First-principles data

CH adsorbed on Al/Co-terminated CoAl(110) precovered with 4.4 AlCl per nm² (0.91 nm² cell) was studied in rev-vdW-DF2, where its d(C_ads–Co_surf), shortest equals 1.82 angstrom, its d(C_ads–Al_surf), shortest equals 2.36 angstrom and its length of the C–H bond in the adsorbed state equals 1.10 angstrom.